PtNi₇Si₄ in I4̄2m, No. 121 | r2SCAN | DOS within ~0.4 eV of EF: 0.475 states/eV per atom | ΔE_mix vs. I4/mmm Pt₂Si and I4/mmm Ni₂Si: -1.042 meV atom⁻¹